| Compound | Space group | Functional | Remark | Result |
|---|---|---|---|---|
| TiSi₂ contact to SiGe(001) | - | r2SCAN with HSE06 band edges | - | E_c − E_F at the interface 0.595 eV; E_F − E_v at the interface 0.439 eV |
| Fm3̄m Yb(110)/P4̄m2 HgCdTe₂(100) [zincblende (110)] interface | - | r2SCAN+rVV10 | - | d_min (film–substrate) 2.98 angstrom; potential step due to the interface dipole -1.38 eV |
| interface of SrTi₀.₇₅Zr₀.₂₅O₃ with Sr₀.₅Ca₀.₅Hf₀.₂₅Ti₀.₇₅O₃, strained to CaZrO₃ (001) | - | a dielectric-dependent hybrid + spin-orbit coupling | - | E_v(SrTi0.75Zr0.25O3) - E_v(Sr0.5Ca0.5Hf0.25Ti0.75O3) 0.0539 eV; calculated band gap of SrTi0.75Zr0.25O3 3.67 eV; calculated band gap of Sr₀.₅Ca₀.₅Hf₀.₂₅Ti₀.₇₅O₃ 3.84 eV |
| I4/mcm Ta5Ge3(110) on F-43m BN(110) | - | r2SCAN+rVV10 | this method failed a lab check: work of separation | work of separation per unit area 2.39 J/m² |
| I4̄2m Cu₂HgSiTe₄(103)/Fd3̄m Si(100) interface, fit 2 | - | r2SCAN+rVV10 | - | d_min (film–substrate) 2.20 angstrom; potential step due to the interface dipole -0.469 eV |
| ZrGeO4 | I41/a | r²SCAN | - | volumetric mass density 6.02 g/cm³; energy relative to the most stable decomposition products -15 meV/atom; atomization energy per atom 6.29 eV per atom |
| LaPt on amorphous HfSiO4 | - | r²SCAN | a learned potential made the glass | work function of the separated electrode 2.45 eV; unrelaxed work of separation 2.08 J/m² |
| Pnma Bi₂S₃(100)/P6₃/m Si₃N₄(101̄0) interface | - | r2SCAN+rVV10 | - | work of separation per unit area 0.884 J/m²; d_min (film–substrate) 2.15 angstrom; potential step due to the interface dipole -1.09 eV |